Simulation summary

Compound, Symmetry, Case, Method, Remark, Result
Al₂Ca, Fd3̄m, 0.2 at% Ca above stoichiometry, r2SCAN + transition-state theory with r2SCAN vibrations, this method missed its lab check on diffusion in compounds; a lower path may exist, "activation energy for net-transport (not tracer) diffusion of Ca at 300 °C 1.50 eV; log10 D_Ca (cm²/s) at 100 °C, net transport, not tracer -25.2; log10 D_Ca (cm²/s) at 300 °C, net transport, not tracer -18.1; log10 D_Ca (cm²/s) at 400 °C, net transport, not tracer -16.2; pre-exponential factor of the net-transport (not tracer) diffusion coefficient of Ca 1e-05 cm²/s; diffusion activation volume of Ca, net mass transport rather than tracer 0.79 atomic volumes"
CaSi2, R-3m, 0.2 at.% excess Si, PBEsol + transition-state theory with r2SCAN vibrations, the same calculation in r2SCAN missed its lab check on diffusion in compounds; a lower path may exist, "activation energy for net-transport (non-tracer) diffusion of Ca in the basal plane at 300 °C 0.85 eV; lg(D⊥c/(cm²/s)) of Ca, net-transport non-tracer diffusivity, T = 100 °C -16.5; lg(D⊥c/(cm²/s)) of Ca, net-transport non-tracer diffusivity, T = 300 °C -12.5; lg(D⊥c/(cm²/s)) of Ca, net-transport non-tracer diffusivity, T = 400 °C -11.4"